Experimentally, PbF2 (phase not stated) has a band gap of 5.8 eV (300 K). According to HSE06 hybrid DFT, PbF<sub>2</sub> (space group P-62m) has a computed band gap of 4.48 eV.